Simulation summary

La2LuScO6 [P-6m2], (11-20) surface, 3.8 Å film; SevenNet-0 (machine-learned potential); E_surf 0.85 J/m²
Ni₃Co₃FeHf₂ [P1, no. 1]; r2SCAN; average distance d_avg from Ni to the 8 nearest atoms 2.512 Å